Computed values

Calculations on ordered Ge<sub>0.5</sub>Si<sub>2.5</sub>N<sub>4</sub> (space group Pm, #6) (strained +6.75% in shear between [010] and [001]) with PBEsol yield a ⟨d<sub>NN</sub>⟩ of 1.742 Å, a minimum first-shell distance around N of 1.720 Å and a d<sub>max</sub> from N to its first coordination shell of 1.832 Å.